Calculated properties

tetragonal Ti₄Nb₃ [No. 139] was studied in r2SCAN+D3(BJ), where its E_f equals 0.06 eV/atom.
Ir substituting for Co in WCo [P63/mmc] (1 in 18) was studied in r2SCAN, where its substitution energy E_sub equals -0.31 eV.
Within r2SCAN, a neutral Ag vacancy (site 3 of 5) in PdAu3Ag5Sn3 [P3m1] (48-atom cell) is found to have an average outward movement of the atoms coordinating the defect site of -0.039 Å and a maximum change in position of a host atom of 0.103 Å.
orthorhombic ordered Ge₀.₇₅Si₀.₂₅ [No. 63] was studied in r2SCAN, where its theoretical widest band gap in the vicinity of the Fermi level equals 0.490 eV and its theoretical E_LUMO − E_HOMO equals 0.490 eV.